Crystal & Symmetry & System & Theory & Remark & Result \\
\hline
beta-Si$_3$N$_4$ & - & Pd$_{\mathrm{Si}}$ defect, charge -1, spin 3/2, about Cs symmetry, nucleus: N with 2 Si at 1.66 to 1.67 Å and 1 Pd at 2.01 Å, 2.01 Å from the atom with the most spin, mean of 2 alike & PBEsol on HSE06 geometries & the ground state is unsure & ¹⁴N isotropic hyperfine coupling constant 7.88 MHz; ¹⁴N dipolar HFCC A$_{dip}$ (A∥ = A$_{iso}$ + 2A_dip) 2.83 MHz; quadrupolar coupling constant C$_Q$ for nitrogen-14 -1.93 MHz; spin density integrated over the atom's Voronoi cell 0.253 electrons \\
alpha-Al2O3 & R-3c & interstitial Ag, charge 0, spin 1/2, about C3 symmetry, nucleus: Al with 3 O at 1.78 Å and 1 Ag at 2.17 Å, with the most spin & PBEsol on HSE06 geometries & this charge is never the stable one; the isotropic part lacks core polarization & isotropic hyperfine parameter a for ²⁷Al 1015 MHz; b(²⁷Al) = (A$_∥$ − A$_{iso}$)/2 26.3 MHz \\
amorphous Ga-Zn oxide (Ga:Zn = 1:2) & - & Ga atom (bonded to 4 O; 4.00 Å from the defect) at interstitial H (charge -1; as a hydroxyl; nearest metals Ga at 2.4 Å, Zn at 2.5 Å, Zn at 2.5 Å, Zn at 2.7 Å and Zn at 2.7 Å) & r2SCAN & not checked against measurements; a learned potential made the glass; metals trap two of the electrons, and in HSE06 such forms are almost never as stable as charge +1; includes a lasting rearrangement of the glass; without the cell's charged background, about 0.2 eV higher per unit of positive charge; with the core hole its sign may differ & initial-state chemical shift of the Ga 1s binding energy from its mean in the defect-free film 0.09 eV; initial-state chemical shift of the Ga 1s XPS binding energy from the same atom's defect-free value 0.28 eV \\
amorphous indium zinc oxide with an atomic In:Zn ratio of 1:2 & - & O atom (bonded to 1 In and 3 Zn; 3.89 Å from the defect) at interstitial H (charge +1; as a hydroxyl; nearest metals Zn at 2.3 Å, Zn at 2.4 Å, In at 2.5 Å, Zn at 2.5 Å and Zn at 2.6 Å) & r2SCAN & such values missed their lab check; a learned potential made the glass & ¹⁷O NMR quadrupolar coupling parameter C_Q -3.09 MHz; quadrupolar asymmetry 0.64 \\
bilayer of α-In$_2$Se$_3$-type In$_2$S$_3$ (fourfold side up) on α-In$_2$Se$_3$-type In$_2$S$_3$ (fourfold side down) sliding from AbBcA BaCcB to AbBcA CbAaC stacking & - & biaxially strained by +2%, stacking written from the bottom layer up, anion sites capitalized & rev-vdW-DF2 & not checked against measurements & in-plane lattice parameter a constrained to the monolayer value with the stated strain applied 3.968 Å; Δ(V$_{vac}$,top − V$_{vac}$,bottom) -8.0 mV; switchable P_2D (half the absolute change in vertical dipole per area) 0.035 pC/m; interlayer shear strength 417 MPa; 2D elastic coefficient C11 for an individual layer 67.1 N/m; 2D elastic coefficient C12 for an individual layer 26.1 N/m \\
adsorbate-free wurtzite-type ZnO(10$\bar{1}$0) & - & etch step SOCl2(g) → Cl (on 2 Zn) + SOCl (on 1 O and 1 Zn), with the surface's Zn-O formed, and Zn-O parted (SOCl2 breaking its S-Cl bond), cell area 1.34 nm² & r2SCAN+rVV10 & not checked against measurements; a lower product lies off this path & E$_{rxn}$ (product minus isolated reactants) -3.02 eV \\
surface reaction SiH$_2$I$_2$* → SiH$_2$I* + I* over Si-terminated NbSi$_2$(10$\bar{1}$2) with a preadsorbed I density of 5.2 per nm² & - & supercell area of 1.53 nm² & r2SCAN+rVV10//rev-vdW-DF2 & the same calculation in rev-vdW-DF2 missed its lab check on clean surfaces' barriers; the surface itself rearranges; a lower path, on which other bonds change too, may exist & E$_a$ from the adsorbed reactant 1.24 eV \\
AlN(10$\bar{1}$0) with one OH adsorbed at each top-layer Al site and one H at each top-layer N site & - & N atom (bonded to 2 C and Hf; one of 4 alike) of intact adsorbed Hf(NMe2)4, at a coverage of 1.08/nm² & r2SCAN ΔSCF on r2SCAN+rVV10 geometries & not checked against measurements; the surface is metastable, as it has a lower form; at best metastable, as a reacted form is lower & N 1s binding energy shift relative to N bonded to 2 C and one Hf in gas-phase TDMAH -1.06 eV; N 1s BE shift due to initial-state effects, relative to N with bonds to 2 C and Hf in Hf(NMe2)4 vapor -0.20 eV; final-state contribution to the N 1s binding energy shift relative to N bonded to 2 C and Hf in gas-phase Hf(NMe2)4 -0.86 eV \\
α-quartz SiO$_2$ & No. 154 & C$_{\mathrm{O}}$–As$_{\mathrm{Si}}$, spin-polarized, total moment 0 μB at charge state +1 and 1 μB at charge state 0 & r2SCAN & it has rearranged away from the named sites; the same atoms are lower as another defect; this method missed its lab check & (0/+) defect level above the top of the valence band 2.09 eV; (0/+) defect level below the bottom of the conduction band 4.52 eV \\
the reaction N2H4* → 2 NH2* on Ru(0001) precovered with 5.9 O per nm² & - & 1.02 nm² cell & harmonic transition-state theory on rev-vdW-DF2 & this method missed its lab check on clean surfaces' barriers & log10 k$_f$(200 °C) in s⁻¹ 9.6; log10 k$_f$(300 °C) in s⁻¹ 10.2; log10 k$_f$(400 °C) in s⁻¹ 10.7; common logarithm of the rate constant of the back reaction in s⁻¹ per site, at 300 °C and unit coverages 0.3 \\
the gas-phase abstraction ZrF4 + GeH3 → ZrF3 + GeH3F & - & - & PBE0-D3(BJ)//ωB97X-D3(BJ) & the same calculation in ωB97M-V missed its lab check on activation energies; the saddle lies below the separated products & doublet TS enthalpy relative to isolated reactants (T = 298 K) 77.8 kJ mol⁻¹ \\
hydroxylated rutile-SnO$_2$(110) carrying 4.7 terminal OH nm⁻² and 4.7 bridging OH nm⁻² & - & reaction O-Sn(iPr)(NMe2)2* + H2O → O-Sn(iPr)(NMe2)(OH)* + HNMe2 (co-reactant's ligand exchange; following O-H* + Sn(iPr)(NMe2)3 → O-Sn(iPr)(NMe2)2* + HNMe2; the grafted Sn is bonded to one O of the surface), 1.29 nm² supercell & RPBE//r2SCAN+rVV10 & r2SCAN+rVV10 missed its lab check on barriers; a lower path may exist; other bonds change too; sensitive to the slab's thickness & backward barrier from the adsorbed products 0.63 eV; effective energy barrier including the desorption step (largest climb from any state to any later state) 0.59 eV \\
amorphous phase of GeSe$_2$ & - & reaction Ge-Se + HF → Ge-F + H-Se of one molecule with one Ge-Se bond, scissile bond of 2.4 Å chosen to give a low-energy product, attacked Ge center 4-fold coordinated by Se, departing Se 2-fold by Ge with a bond angle of 79° & rev-vdW-DF2 on r2SCAN+rVV10 geometries & barely checked against measurements; a learned potential made the glass; probably about 0.2 eV too low, to judge by coupled cluster on molecules; the highest of 2 saddles & TS energy (relative to the isolated molecule and bare glass) 0.74 eV; E$_{act}$ with respect to the molecule's most favorable state next to the bond 1.08 eV \\
the gas-phase protolysis Ga(C2H5)2I + HI → Ga(C2H5)I2 + C2H6 & - & - & r2SCAN-D4//ωB97X-D3(BJ) & - & ΔH$_r$(T = 298 K) -145.5 kJ mol⁻¹ \\
the reaction SiH3CH3* → CH3* + SiH3* on Co/Si-terminated CoSi(100) precovered with 13.7 Si per nm² & - & 1.17 nm² cell & RPBE//rev-vdW-DF2 & - & E$_a$ of the reverse step, with the products adsorbed apart as the reference 3.33 eV; transition-state level on the energy profile, with the gas-phase reactant as zero 2.20 eV \\
hydrated F⁻ and NH$_4$⁺ cleaving the Ge-Ge bond of GeH$_2$(OH)-GeH$_3$, a cluster model of Ge & - & 3 additional explicit water molecules, 1 M preassociated etchant, associative pathway & r2SCAN-D4/SMD//B3LYP-D4 & this method missed its lab check; no saddle was found, so a constrained structure stands in for it & first transition-state free energy referenced to the reactants at infinite separation (germanium–fluorine bond formation, 25 °C) 46.7 kJ mol⁻¹ \\
interstitial O in amorphous In-Ga-Zn oxide (In:Ga:Zn = 5:1:6) & - & Fermi level at the conduction band minimum, against ½O2 & DD-PBE0 & a learned potential made the glass; not checked against measurements, and a related check on crystals missed & σ(E$_f$) over sites, q = -2 0.30 eV \\
N2 adsorbed on Mo(110) precovered with 2.3 acac per nm² & - & 1.75 nm² cell, acac: acetylacetonate & rev-vdW-DF2 & this method missed its lab check on clean surfaces; the layer rearranges into a higher form than its reference, and a lower one may exist; the layer has a lower arrangement that the search missed; the clean surface's cell may differ in width & change in adsorption energy relative to the clean surface (positive = weaker binding) 0.36 eV \\
gaseous GaCl2(hmds) & - & name: (bis(trimethylsilyl)amido)dichlorogallium & ωB97M-V//ωB97X-D3(BJ) & - & N 2p weight in the hole orbital created by vertical ionization 63 %; C 2p weight in the hole orbital created by vertical ionization 24 %; hole-orbital RMS radius (vertical ionisation) 2.0 Å \\
the gas-phase silylation SiH2I2 + Si2Cl6 → SiH2ISiCl3 + SiCl3I & - & - & ωB97M-V//ωB97X-D3(BJ) & - & Eckart tunneling correction factor for the highest transition state at 100 °C 1; Eckart tunneling correction factor for the highest transition state at 200 °C 1; Eckart tunneling correction factor for the highest transition state at 300 °C 1; Eckart tunneling correction factor for the highest transition state at 400 °C 1 \\
Al2O3 on cation-terminated In0.5Ga0.5As(001) & - & O atom (bonded to 3 Al at 1.70 to 1.93 Å; 5.0 Å from the defect's centre; 5.2 Å into the amorphous Al2O3 from the interface) at an O vacancy (charge 0; 0.8 Å into the amorphous Al2O3 from the interface) in a stack & r2SCAN ΔSCF on HSE06 geometries & atoms' shifts narrowly missed their lab check; one small model of the interface; the alloy is an ordered stand-in; atoms move off their sites & O 1s core-level shift (CLS) referenced to the same atom in the defect-free cell -0.08 eV \\
zinc blende InP & No. 216 & Na$_{\mathrm{i}}$ defect, net charge +1 per defect, number density 1 x 10^20/cm^3, scattering by free charge carriers excluded & HSE06 (partly with r2SCAN force constants) + T-matrix and Boltzmann transport & the same calculation in r2SCAN missed its lab check on dopants that give free carriers; the defect's scattering is probably a little low & mean defect-induced phonon scattering rate at 0.5 THz 0.016 ns⁻¹; mean defect-induced phonon scattering rate at 1 THz 0.49 ns⁻¹; mean defect-induced phonon scattering rate at 1.5 THz 5.6 ns⁻¹; mean defect-induced phonon scattering rate at 2 THz 40 ns⁻¹; mean defect-induced phonon scattering rate at 3 THz 100 ns⁻¹ \\
gas-phase ligand-exchange reaction TiH$_3$F + SiH$_4$ → TiH$_4$ + SiH$_3$F & - & - & PBE0-D3(BJ)//ωB97X-D3(BJ) & not checked against measurements & ΔH$_r$(T = 298 K) 127.8 kJ mol⁻¹ \\
LaCl$_3$(s) & P63/m & etch reaction LaCl3(s) + H2O(g) → LaCl2(OH)(g) + HCl(g) & r2SCAN+rVV10 & - & overall reaction energy, normalized per atom removed 4.03 eV \\